Formula; Symmetry; System; Functional; Conduction band minimum below the vacuum level [eV]; measured
Mo3Se2S4; -; atomically thin sheet; RPBE; 3.98; -
In2AlP2As; P3m1; (11-20) surface, 6.2 Å film; RPBE; 4.38; -
orthorhombic SiO2(010) surface; Pna2_1, #33; 7.1 Å thick film; LDA; 4.24; SiO2 (amorphous): electron affinity = 0.9 eV (298 K)
SnGe; F-43m; (110) surface, 6.5 Å film, hydrogen-capped; PBEsol; 3.67; -
trigonal indium gallium phosphide (InGaP2); P3m1, #156; (11-20)-oriented surface, 10.0 Å thick film; r2SCAN+D3(BJ); 3.81; -
cubic cadmium oxide (CdO); F-43m, #216; (110)-oriented surface, 5.4 Å thick film; PBEsol; 4.84; -
orthorhombic Ga2PAs(100) surface; Pmn2_1, #31; 5.9 Å thick film; revPBE+D3; 4.70; -
zinc-blende CdS; F-43m; (110) surface, 10.5 Å film; PBEsol; 4.53; CdS (P63mc): electron affinity = 4.5 eV (n-type)